Calculated properties

Compound	System	Functional	Remark	Result
zircon-type hafnium(IV) silicate	H at an interstitial site adjacent to a substitutional P impurity at the Si site (Hᵢ–P_{Si}), charge -1, spin 1/2, about C1 symmetry, nucleus: P with 1 H at 1.40 Å and 4 O at 1.69 to 1.78 Å, part of the defect and with the most spin	r²SCAN on HSE06 geometries	this charge is never the stable one	site spin magnetisation (Voronoi-cell integration) 0.437 electrons
SiH₃Cl adsorbed on the Si-terminated (111) face of C54-type TiSi₂ after preadsorption of 8.8 Br atoms per nm²	surface cell area 1.36 nm²	r²SCAN+rVV10//rev-vdW-DF2	the same calculation in rev-vdW-DF2 missed its lab check on clean surfaces; the surface itself rearranges; the layer rearranges into a lower form than its reference; the search may have missed a lower arrangement of the layer; may include a further rebuilding of the surface; the layer is metastable	E_ad (negative = bound) -0.31 eV
sinoite (disilicon dinitride oxide)	substitutional F impurity at the O site adjacent to a substitutional F impurity at the O site (F_{O}–F_{O}), ground-state configuration in each charge state	DD-r²SCAN	the pair may not be bound; not checked against measurements	lowest eigenvalue of the elastic dipole tensor in charge state -2, with the Fermi level at the VBM (positive for lattice expansion) -21.5 eV; intermediate principal value of the force dipole tensor (elastic dipole, positive for dilation of the crystal) in the -2 charge state, E_F at the valence band top -3.9 eV; largest eigenvalue of the defect force-dipole tensor at charge -2, with the Fermi level at the valence band edge (positive when the defect expands the lattice) 0.7 eV
HfSi(210) surface reaction SiH₂N(CH₃)₂* → SiHN(CH₃)₂* + H* (Si-terminated slab, cell edges b < c < a)	-	harmonic transition-state theory on RPBE//rev-vdW-DF2	-	log10 of the rate constant of the forward reaction in s⁻¹ at 200 °C 10.7; log10 of the rate constant of the forward reaction in s⁻¹ at 300 °C 11.2; log10 of the rate constant of the forward reaction in s⁻¹ at 400 °C 11.5; base-10 logarithm of the per-site reverse rate constant in s⁻¹ at 300 °C and unit coverages 11.3